Mn4ZnGaN2 (P-6m2) by DFT-r2SCAN → net magnetization 0.0 μ_B/atom
Ba2GeSi2 (C2/m) by DFT-r2SCAN → n(Si 3p) per atom summed over filled states 3.3, normalized first moment of the occupied Si 3p projected density of states about EF -2.54 eV